When the gas-phase reaction W(NtBu)2(NMe2)2 + NH3 → W(NtBu)2(NH2)(NMe2) + HNMe2 is calculated with ωB97M(2)//PBE0-D3(BJ) (remark: not checked against measurements; the barrier from the reactants' complex may be much higher), the ΔH‡ (298 K), one step, relative to separated reactants is 48.0 kJ mol⁻¹.

We ran ωB97M-V/SMD//B3LYP-D4 on aqueous-phase Si–N bond cleavage by H2O, assisted by H3PO4, at the Si(NH2)2-NH linkage of the ring Si(NH2)2NH(SiH2NH)2 (cluster model of silicon nitride) (3 further explicit waters, etchant at 1 mol/L, associative path) (remark: this method missed its lab check) and found that its G_rel of the 4th TS (H transfer, 25 °C, zero at separated reactants) is -15.4 kJ mol⁻¹, its G(INT4, adduct) − G(separated reactants) at 25 °C is -31.7 kJ mol⁻¹, its Gibbs energy at 25 °C of the fifth transition state, in which the silicon–nitrogen bond breaks, measured from the separate reactants is -21.2 kJ mol⁻¹ and its product-complex free energy at 25 °C, referenced to the free reactants is -84.9 kJ mol⁻¹.

When C (space group Fd-3m) (in shear on (110) along [1-10], other stresses relaxed) is calculated with r2SCAN meta-GGA (remark: not checked against measurements; another distortion may set in much earlier), the shear strain (engineering) at peak stress is 40.2 %.

When an excess Ca atom dissolved in OSG (SiCOH) with 1 methyl : 3 Si (mean over cells' lowest sites) is calculated with PBEsol on r2SCAN geometries (remark: not checked against measurements; the glass is a bond-switching model), the charge-state transition level (+2/0) referenced to the VBM is 3.26 eV.

We ran scalar-relativistic r2SCAN on a pair of neutral Te and Ta atoms in vacuum (lowest electronic state found) and found that its splitting between the two lowest-energy electron configurations found (R = 2 Å) is 0.05 eV.

When amorphous SiO2 bearing 4.1 Si-CH3 per nm², with adsorbed AsH3 (coverage 0.69 per nm², intact) is calculated with rev-vdW-DF2//r2SCAN+rVV10 (remark: not checked against measurements; one small patch, and a learned potential made the glass), the adsorption energy (negative if bound) is -0.29 eV.

When CO2 on the fully Si–CH3 terminated Si(111) surface (coverage 0.87 per nm², reacted: C2H3O2 (with CH3 from the surface, on Si)) is calculated with RPBE-D3//r2SCAN+rVV10 (remark: not checked against measurements; other products may be lower), the ΔE_ads, reactive, from the gas phase (exothermic < 0) is -0.22 eV.

When the reaction Mg-O + H2O → Mg-OH + H-O of one molecule with one Mg-O bond in a-MgSiO3 (at one 1.99 Å bond picked as typical, with the attacked Mg bonded to 5 O, and the leaving O to 1 Si and 2 Mg at angles of 121° and 145° to the bond) is calculated with r2SCAN on r2SCAN+rVV10 geometries (remark: barely checked against measurements; a learned potential made the glass; other bonds change too; probably about 0.2 eV too low, to judge by coupled cluster on molecules; the search is unsure in glasses with a metal; includes the molecule's move from another atom, where it may react more easily; the attacked bond doesn't fully break; the product is barely a minimum), the barrier height from the molecule's lowest-energy configuration adjacent to the bond is 0.88 eV.